Computed values

* ScNaSi2O6 (space group C2/c): hybrid DFT (HSE06) formation enthalpy -3.0 eV/atom
* MnGaGe (space group Immm): DFT (r2SCAN) formation enthalpy 0.0 eV/atom
* Y2PbO2 (space group I4/mmm): hybrid DFT (HSE06) computed bandgap energy 0.0 eV
* Pd2B (space group Pnnm), (1 2 0) face: DFT (r2SCAN) surface energy γ 1.6 J m⁻²
* AlKTe2 (space group I4/mcm), neutral point defect Va_{Al}: r2SCAN+rVV10 vacancy-induced Δμ_tot 1 μB
* Cd3Se2S (space group Cc), (0 1 0) face: DFT (r2SCAN) adsorption energy of intact H2 (r²SCAN) -0.06 eV
* Cd2Sr2P3 (space group C2/m): hybrid DFT (HSE06) computed bandgap energy 1.1 eV
* ScPd6Cu (space group Fm-3m): DFT (r2SCAN) net spin moment 0.0 μB per atom
* SrSiO3 (space group Pm-3m): r2SCAN+rVV10 density 5.59 g/cm³, energy above the convex hull of competing phases 225 meV/atom, cohesive energy 6.15 eV/atom; vs observed: SrSiO3 (monoclinic, C2/c): density 3.65 g/cm³
* realgar (As4S4) (space group P21/c), interstitial As: r2SCAN+rVV10, against HSE06's band edges position of the defect's donor level below E_CBM 1.61 eV, acceptor transition level relative to the valence band maximum 1.10 eV, deepest defect level measured from the nearest band edge 1.10 eV
* Sc2Y2Ge2O (space group I4/mmm), spin-paired calculation: DFT (r2SCAN) mean atomic volume 20 Å³ per atom
* Mo15Pb3Se19 (space group P2_1/m): DFT (r2SCAN) net spin moment 0.0 μB per atom
* CrB-type scandium monosilicide (space group Cmcm), point defect Cl_{i}: DFT (r2SCAN) interstitial chlorine binding energy -1.01 eV, effective volume of one added chlorine atom 21.1 Å^3, total magnetic moment of the cell with one extra Cl atom relative to the pristine cell 0.00 μB
* ErAsTe (space group Pnma): derived from HSE06, and from the study of doping limits (r2SCAN, against HSE06's band edges) doping-limit window width 1.27 eV
* MoCu6O8 (space group Pm-3): hybrid DFT (HSE06) computed minimum direct energy gap 2.66 eV, density 6.22 g/cm³, energy above the convex hull of competing phases 167 meV/atom
* Fe3W3C (space group Fd-3m): DFT (r2SCAN) net spin moment 1.1 μB per atom